First-principles data

Within LDA, PbSrPBr [R3m] is found to have an enthalpy of formation of -1.22 eV atom⁻¹. Sb4Al3P6As [R3m] was studied in MS-PBEl (remark: doubtful: it includes the strain energy of another functional's geometry), where its enthalpy of formation equals -0.08 eV atom⁻¹. Within r²SCAN, Fe2Pd7 [P-62m] is found to have an enthalpy of formation of -0.12 eV atom⁻¹. La2Bi4O8BrCl [I4/mmm] was studied in MS0 (remark: doubtful: it includes the strain energy of another functional's geometry), where its enthalpy of formation equals -2.06 eV atom⁻¹.